Simulation summary

## monoclinic HfO2, F dopant on an O site complexed with a Ca dopant on a Hf site, charge 0, spin 1/2, on the O site with 3 Hf at a mean 2.08 Å, about C1 symmetry, nucleus: Hf with 7 O at 2.02 to 2.34 Å, 2.04 Å from the atom with the most spin
r2SCAN on HSE06 geometries results
remark: this charge is never the stable one
spin density integrated over the atom's Voronoi cell: -0.014 electrons

## 3C-SiC [No. 216], vanadium dopant on a Si site, 3C polytype, charge 0, spin 1/2, about D2d symmetry, nucleus: V with 4 C at 1.96 Å, part of the defect and with the most spin
hybrid DFT (HSE06) results
spin density integrated over the atom's Voronoi cell: 1.014 electrons
s-projected spin magnetization within the atom's PAW sphere: 0.009 electrons
atomic d spin population ρd (PAW sphere): 0.990 electrons